{"formula": "amorphous Al2O3 surface with an OH density of 7.2 nm⁻²", "case": "reaction O-H* + BuCHCH2 → O-(BuCHCH2·H)* (BuCHCH2 = 1-hexene), lateral cell area 1.11 nm², under 10 Pa of gas", "xc": "transition-state theory on rev-vdW-DF2//r2SCAN+rVV10", "remark": "this method missed its lab check on sticking probabilities; one patch of a glass that a learned potential made; the slab has a lower form", "Arrhenius E_a of the reaction from the adsorbed state at 250 °C [eV]": 1.32, "base-10 logarithm of the unimolecular rate constant from the adsorbed state in s⁻¹ at 250 °C": -2.3, "log10 of the reverse rate constant in s⁻¹ at 250 °C": -1.1, "lg(r_f / s⁻¹) per site, reverse reaction excluded, T = 250 °C": -9.2}
{"formula": "amorphous HfO2 surface with an OH density of 6.7 nm⁻²", "case": "reaction O-H* + Hf(NMe2)4 → O-Hf(NMe2)3* + HNMe2 (Hf(NMe2)4 = tetrakis(dimethylamido)hafnium) at a full inhibitor layer of pivalic acid (bound by tBuCOOH + OH* → C5H9O2* + H2O; 3.3 per nm²), lateral cell area 1.19 nm², under 10 Pa of gas", "xc": "transition-state theory on ωB97M-V//r2SCAN+rVV10", "remark": "not checked against measurements; a surface atom is drawn up, over an unknown barrier; an unconfirmed saddle; one patch of a glass that a learned potential made; with estimated vibrations", "Arrhenius E_a of the reaction from the adsorbed state at 250 °C [eV]": 2.62, "base-10 logarithm of the unimolecular rate constant from the adsorbed state in s⁻¹ at 250 °C": -15.4, "log10 of the reverse rate constant in s⁻¹ at 250 °C": 5.8, "base-10 logarithm of the reactive sticking coefficient, 250 °C": -28.6}
{"formula": "amorphous Si3N4 with 4.3×10¹⁴ cm⁻² NH2 and 4.3×10¹⁴ cm⁻² NH", "case": "reaction [C5H7O2]* + RuO4 → [C5H7O2]O2RuO2* at a full inhibitor layer of acetylacetone (enol) (bound by Hacac + NH2* → C5H7O2* + NH3; 3.4 per nm²), lateral cell area 1.16 nm², under 10 Pa of gas", "xc": "transition-state theory on optB88-vdW//r2SCAN+rVV10", "remark": "not checked against measurements; its edge-sharing tetrahedra may be unusually reactive; one patch of a glass that a learned potential made; the slab has a lower form; with estimated vibrations", "Arrhenius E_a of the reaction from the adsorbed state at 250 °C [eV]": 0.18, "base-10 logarithm of the unimolecular rate constant from the adsorbed state in s⁻¹ at 250 °C": 10.1, "log10 of the reverse rate constant in s⁻¹ at 250 °C": 0.8, "lg(r_f / s⁻¹) per site, reverse reaction excluded, T = 250 °C": 3.2}
{"formula": "α-cristobalite SiO2(101) with 4.9 Si-H per nm²", "case": "reaction Si-H* + SiMe3(NMe2) → Si-NMe2* + SiHMe3 (SiMe3(NMe2) = (dimethylamino)trimethylsilane), 1.63 nm² cell, gas at 10 Pa", "xc": "transition-state theory on rev-vdW-DF2//r2SCAN+rVV10", "remark": "this method missed its lab check on sticking probabilities", "Arrhenius E_a of the reaction from the adsorbed state at 250 °C [eV]": 1.48, "base-10 logarithm of the unimolecular rate constant from the adsorbed state in s⁻¹ at 250 °C": -4.2, "log10 of the reverse rate constant in s⁻¹ at 250 °C": -6.6, "base-10 logarithm of the reactive sticking coefficient, 250 °C": -18.6}
{"formula": "amorphous MoO3 with 4.1 OH/nm² (model of the native oxide on Mo)", "case": "reaction Ru(tmm)(CO)3 → Ru(tmm)(CO)2* + CO (Ru(tmm)(CO)3 = tricarbonyl(trimethylenemethane)ruthenium) at a full inhibitor layer of (dimethylamino)trimethylsilane (bound by SiMe3(NMe2) + H* → SiC3H9* + C2H7N; 2.7 per nm²), lateral cell area 1.46 nm², under 10 Pa of gas", "xc": "transition-state theory on HSE06-D3(BJ)//r2SCAN+rVV10", "remark": "not checked against measurements; one patch of a glass that a learned potential made; with estimated vibrations", "Arrhenius E_a of the reaction from the adsorbed state at 250 °C [eV]": 1.98, "base-10 logarithm of the unimolecular rate constant from the adsorbed state in s⁻¹ at 250 °C": -5.6, "log10 of the reverse rate constant in s⁻¹ at 250 °C": 10.6, "Arrhenius activation energy of the gaseous product's desorption step, 250 °C [eV]": 0.20, "log10[k_des(product) (s⁻¹)] at 250 °C": 12.0, "base-10 logarithm of the reactive sticking coefficient, 250 °C": -19.3}
{"formula": "bare Ru(0001) surface", "case": "reaction Ru(EtCp)2 → C14H17Ru* + H* (by C-H scission; Ru(EtCp)2 = bis(ethylcyclopentadienyl)ruthenium) at a full inhibitor layer of methanesulfonic acid (bound by MeSO3H → CH3SO3* + ½ H2; 5.7 per nm²), lateral cell area 1.57 nm², under 10 Pa of gas", "xc": "transition-state theory on optB88-vdW//r2SCAN+rVV10", "remark": "not checked against measurements; an inhibitor lifts off the surface, over an unknown barrier; includes a rearrangement of the surface; the inhibitors move aside, over an unknown barrier; with estimated vibrations", "Arrhenius E_a of the reaction from the adsorbed state at 250 °C [eV]": 1.70, "base-10 logarithm of the unimolecular rate constant from the adsorbed state in s⁻¹ at 250 °C": -3.5, "log10 of the reverse rate constant in s⁻¹ at 250 °C": 8.2, "base-10 logarithm of the reactive sticking coefficient, 250 °C": -13.4}
{"formula": "hydroxylated (-111) surface of monoclinic ZrO2, with 4.5 bridging OH groups per nm²", "case": "reaction Mo(CO)6 → Mo(CO)5* + CO, lateral cell area 1.33 nm², under 10 Pa of gas", "xc": "transition-state theory on HSE06-D3(BJ)//r2SCAN+rVV10", "remark": "r2SCAN+rVV10 missed its lab check on sticking probabilities", "Arrhenius E_a of the reaction from the adsorbed state at 250 °C [eV]": 1.06, "base-10 logarithm of the unimolecular rate constant from the adsorbed state in s⁻¹ at 250 °C": 2.4, "log10 of the reverse rate constant in s⁻¹ at 250 °C": 5.9, "base-10 logarithm of the reactive sticking coefficient, 250 °C": -7.7}
{"formula": "bare Cu(111)", "case": "reaction Ta(NMe2)5 → C10H29N5Ta* + H* (by C-H scission; Ta(NMe2)5 = pentakis(dimethylamido)tantalum), 0.88 nm² cell, gas at 10 Pa", "xc": "transition-state theory on rev-vdW-DF2//r2SCAN+rVV10", "remark": "this method missed its lab check on sticking probabilities; crowded by its periodic images", "Arrhenius E_a of the reaction from the adsorbed state at 250 °C [eV]": 0.61, "base-10 logarithm of the unimolecular rate constant from the adsorbed state in s⁻¹ at 250 °C": 6.9, "log10 of the reverse rate constant in s⁻¹ at 250 °C": 11.8, "base-10 logarithm of the reactive sticking coefficient, 250 °C": -1.8}